{"compound": "GaAl₄As₃P₂", "space_group": "R3m, #160", "method": "PBEsol+D3(BJ)", "calculated band gap [eV]": 1.3}
{"compound": "Li₉NTe₃", "space_group": "Pm-3m, #221", "method": "HSE06", "calculated band gap [eV]": 2.7}